compound; space group; case; functional; remark; result
amorphous In-Ga oxide (In:Ga = 1:5); -; O atom (bonded to 1 In and 2 Ga at 1.84 to 2.15 Å), defect-free, quenched sample 8; LAK on r²SCAN geometries; "such values missed their lab check; a learned potential made the glass; the sign means little, as η is near 1"; ¹⁷O quadrupolar coupling constant C_Q -4.52 MHz
Hf at the coincidence interface of Ru(0001) with Ti-terminated TiN(111); -; one solute atom per 1.01 nm², matched at 16:13 surface cells, rotated by 13.9°, TiN strained by 0.3% and 0.3%; DFT (r2SCAN); "not checked against measurements; an idealized interface, with no sites tried inside the TiN"; ΔE_seg for the most stable segregation site, bulk Ru substitutional reference (negative = attractive) -0.30 eV
orthorhombic Hf1 O2; No. 29; Ti_Hf defect, charge +2, spin 1, about C1 symmetry, nucleus: Ti with 7 O at 1.91 to 2.25 Å, part of the defect, 2.25 Å from the atom with the most spin; r²SCAN on HSE06 geometries; "transition-metal guests' couplings missed their lab check; a lower, rearranged state exists; the electron may be partly the host's own; the orbital term is left out, and may be large; in a test radical the isotropic part was over 25% off the all-electron value"; axial component of the ⁴⁷Ti hyperfine tensor, (A∥ − a_iso)/2 0.07 MHz
C₂H₅ + O → CH₃CH + OH reaction with all species adsorbed on Rh(100); -; -; optB88-vdW//rev-vdW-DF2; the same calculation in rev-vdW-DF2 missed its lab check; activation barrier with respect to the separately adsorbed reactants 0.89 eV
the reaction Co(Me-amd)2* → Co(CH3NC(CH3)NCH2)(Me-amd)* + H* on Co/Si-terminated CoSi(100) precovered with 10.2 H per nm²; -; 1.56 nm² cell, Me-amd: N,N'-dimethylacetamidinate; r²SCAN+rVV10//rev-vdW-DF2; "the same calculation in rev-vdW-DF2 missed its lab check on clean surfaces' barriers; the barrier may be far too high, as the path may not begin at the reactant's lowest pose; the clean surface was searched harder than the layer; the slab's lower magnetic state isn't used; may be bound too weakly, as this method favours another spin; it binds differently on the clean surface"; ΔE_TS relative to the clean surface (gas-phase reference for both) 2.92 eV
wurtzite GaN; -; (P_N + Fᵢ) complex, spin-polarized, total moment 0 μB at charge state +3 and 1 μB at charge state +2, not the lowest-energy structure but a metastable one at charge state +3; HSE06 + one-dimensional multiphonon theory; "it has rearranged away from the named sites; one charge is never the lowest (negative U); the repulsion is overstated; such values missed their lab check badly, and real capture can be far faster"; "direct NMP hole capture cross section, 300 K, charge state +2 2.5e-20 cm²; direct NMP hole capture cross section, 150 K, charge state +2 5.2e-22 cm²; direct NMP hole capture cross section, 450 K, charge state +2 1.5e-19 cm²; nonradiative hole capture coefficient at 300 K, direct multiphonon emission, for a centre initially in charge state +2 2.6e-13 cm³/s; thermal activation energy of σ_p near 300 K, hole capture by the defect in charge state +2 0.13 eV"
Sc/Cl co-doped Hf₀.₅Zr₀.₅O₂ (antipolar o-phase, Pbca, 6.25% Sc on cation sites, 3.12% Cl on anion sites); -; fully relaxed, single Hf₁₅Zr₁₅Sc₂O₆₂Cl₂ SQS; HSE06 on r²SCAN+rVV10 geometries; not checked against measurements; "highest occupied electronic level measured from that of the polar Pca2_1 structure, with energies lined up at the anions -0.06 eV; CBM position referenced to the CBM of the polar Pca21 phase, using anion alignment -0.07 eV"
SiH₃CH₃* → SiH₂CH₃* + H* on Ni/Si-terminated NiSi(111) with 5.2 preadsorbed CH₃ per nm²; -; simulation cell of 1.16 nm² in the surface plane; optB88-vdW//rev-vdW-DF2; "the same calculation in rev-vdW-DF2 missed its lab check on clean surfaces' barriers; any barrier to entering the layer is left out; DFT didn't follow the whole path"; TS energy vs. gas-phase reactant 0.35 eV
a-InZnO (In:Zn = 1:2); -; "O atom (bonded to 2 In and 2 Zn; 3.74 Å from the defect) at interstitial H (charge +1; as a hydroxyl; nearest metals Zn at 2.5 Å, In at 2.6 Å, Zn at 2.6 Å, Zn at 2.6 Å and In at 3.0 Å)"; DFT (r2SCAN); "such values missed their lab check; a learned potential made the glass; includes a lasting rearrangement of the glass"; "¹⁷O quadrupolar coupling constant C_Q -2.90 MHz; EFG asymmetry parameter η 0.30"
hydroxylated α-phase Al₂O₃ (1-102) bearing 4.1/nm² terminal OH and 4.1/nm² bridging OH; -; ordered monolayer of the silanetriol C12H28O3Si (O-H* + R-Si(OH)3 → O-Si(OH)2R* + H2O, R = dodecyl), areal density 4.11 nm⁻², 1-molecule supercell; rev-vdW-DF2; "not checked against measurements; the silanes aren't cross-linked; protons moved, so the layer isn't quite the equation's product"; "SAM formation energy per molecule vs the unfunctionalized surface and gas-phase precursor (negative if exothermic) -2.66 eV; SAM formation energy per area vs the unfunctionalized surface and gas-phase precursor (favorable when negative) -10.9 eV/nm²"
elementary step MoO₂Cl₂* → MoOCl₂* + O* on the Si termination of Mo₃Si(110) at 14.8 nm⁻² H precoverage; -; simulation cell of 1.35 nm² in the surface plane; harmonic transition-state theory on rev-vdW-DF2; "this method missed its lab check on clean surfaces' barriers; the layer rearranges into a higher form than its reference, and a lower one may exist; an adsorbed state may be short-lived; a lower path, on which other bonds change too, may exist; may be too fast, as any rise to the separated fragments isn't counted"; "log10 of the rate constant of the forward reaction in s⁻¹ at 200 °C 3.2; log10 of the rate constant of the forward reaction in s⁻¹ at 300 °C 5.0; log10 of the rate constant of the forward reaction in s⁻¹ at 400 °C 6.2"
Ti; P63/mmc; free-standing 0.87 nm diameter [2-1-10] nanowire, 10 atoms per repeat, 300 K, current along the wire; PBEsol on rescaled r²SCAN geometries; "not checked against measurements; functionals differ widely on its moments"; "ballistic conductance for a Fermi level shift of -0.2 eV 6.28 G₀; ballistic conductance for a Fermi level shift of -0.1 eV 6.72 G₀; ballistic conductance for a Fermi level shift of +0.1 eV 8.10 G₀; ballistic conductance for a Fermi level shift of +0.2 eV 7.75 G₀"
elementary step H₂O(ads) + I(ads) → HI(ads) + OH(ads) on the Al-terminated (10-11) surface of Ni₂Al₃; -; -; r²SCAN+rVV10//rev-vdW-DF2; "the same calculation in rev-vdW-DF2 missed its lab check; a lower minimum lies just before the saddle"; activation barrier with respect to the separately adsorbed reactants 0.92 eV
α-cristobalite SiO2(101) with 4.9 single silanols per nm²; -; "band of the antisymmetric N-C stretch of CH3 bonded to N (the highest in wavenumber of 3 such; one mode per cell) at the reacting site after the step Hf-O-H* + SiH(NMe2)3 → Hf-O-SiH(NMe2)2* + HNMe2 (earlier: HfCl4 binds at O-H and loses Cl as HCl, then H2O replaces the grafted group's Cl with OH, releasing HCl (three times)), 1.6 nm² cell"; rev-vdW-DF2; "not checked against measurements; the product may have lower forms"; surface-normal component of the infrared intensity per cell 59 km/mol
Ni atom dissolved interstitially in amorphous InGaZnO₄; -; q = +2 e, averaged over the simulation cells; DFT (r2SCAN); "not checked against measurements; a learned potential made the glass"; barrier to diffuse 10 Å from its lowest-energy site 2.15 eV
V2AlC; P63/mmc; N trapped at a vacancy of V, N next to 3 Al and 2 V, including the vacancy's formation, N taken from N2 gas, removed V referred to the pure element; RPBE on rescaled r²SCAN geometries; not checked against measurements; "solution energy E_sol excluding zero-point energy 3.18 eV; impurity solution energy after r2SCAN zero-point correction 3.22 eV"
cubic diamond (C); -; Ag_C defect, charge +1, spin 1, about C3v symmetry, nucleus: C with 4 C at 1.53 to 1.56 Å, 2.55 Å from the atom with the most spin, mean of 3 alike; r²SCAN on HSE06 geometries; -; site spin magnetisation (Voronoi-cell integration) 0.017 electrons
splitting of the Si–Si bond of the SiGe model cluster Si(OH)₃-Si(SiH₃)₂GeH₃ on reaction with the F⁻ anion under aqueous conditions; -; plus 3 explicit H2O, etchant conc. 1 M, proceeding associatively; ωB97M-V/C-PCM//B3LYP-D4; this method missed its lab check; "ΔG‡(25 °C, largest rise from reactants or any earlier minimum) 42.6 kJ mol⁻¹; log₁₀(k_TST/s⁻¹) per bond (25 °C, [etchant] = 1 M) 5.3"
the reaction MoCp2Cl2* → Mo(cyclo[CCHCHCHCH])CpCl2* + H* on Mo(110) precovered with 9.1 NH per nm²; -; 1.75 nm² cell; optB88-vdW//rev-vdW-DF2; "the same calculation in rev-vdW-DF2 missed its lab check on clean surfaces' barriers; the layer has a lower arrangement that the search missed; the layer rearranges into a higher form than its reference, and a lower one may exist; the barrier may be too low, as DFT didn't follow the whole path; any barrier to entering the layer is left out"; TS energy vs. gas-phase reactant -0.99 eV
Sc-doped antipolar orthorhombic Pbca HfO₂ with 6.25% Sc on the cation sites and 1.56% charge-compensating O vacancies on the O sites; -; coherent with the (001) plane of the polar phase at -1% biaxial strain, in its own most stable orientation, one SQS supercell (Hf₃₀Sc₂O₆₃); r²SCAN+rVV10; -; "V per cation 32.65 Å³; mean biaxial stress (tension positive) -3.3 GPa"
β-Ga₂O₃; No. 12; (v_Ga + Hᵢ) complex, on Ga bonded to 4 O at 1.84 Å on average, magnetization 1 μB per cell at charge -1 and 0 μB per cell at charge -2, not the lowest-energy form at charge -2; DD-r²SCAN; -; "trap level E_t − E_v (-/2-) 3.08 eV; trap depth E_c − E_t (-/2-) 2.46 eV"
Ru(CO)₄ adsorbed on Ru(0001) already carrying 7.9 CO adsorbates per square nanometre; -; simulation cell of 1.02 nm² in the surface plane; rev-vdW-DF2; "this method missed its lab check on clean surfaces; a ligand is bound by another atom than usual; an adsorbed state may be short-lived; it may split as it lands"; weakening of adsorption relative to the clean surface (positive if weaker) 0.67 eV
β-Si₃N₄(0001), surface coverage 6.0 NH₂ nm⁻² and 6.0 NH nm⁻²; -; reaction N-H* + Cu(acac)2 → N-Cu(acac)* + Hacac (first ligand exchange), 1.50 nm² slab cell; r²SCAN+rVV10; "this method missed its lab check on barriers; a higher saddle may lie on the way; the saddle covers only a later part of the step"; "E_a (relative to the adsorbed state) 0.95 eV; E_TS relative to separated reactants -0.13 eV; energetic span of the reaction path, desorption included (largest rise from any state to a later one) 1.60 eV"
fluorinated anatase TiO₂(001) (F_term = 4.7 nm⁻²); -; etch step HBr(g) → Br (on 1 Ti) + H (on 1 O), with the surface's Ti-F formed (HBr splitting its H-Br bond, starting over Ti and O), lateral cell area of 1.28 nm²; rev-vdW-DF2//r²SCAN+rVV10; "not checked against measurements; a higher saddle may lie on the way; the saddle covers only a later part of the step"; "activation energy E_a, referenced to the adsorbed state 0.25 eV; transition state energy with respect to the separated reactants 0.01 eV; overall barrier (largest rise from any state to a later one) 0.25 eV"